Computed values

- cubic GaPdLaCa in No. 216: DFT (LDA) formation energy from the elements -0.59 eV atom⁻¹
- trigonal Cd$_{3}$HgSTe$_{3}$ in No. 156: MACE-MPA-0 (machine-learned potential) bulk modulus B$_{0}$ 36 GPa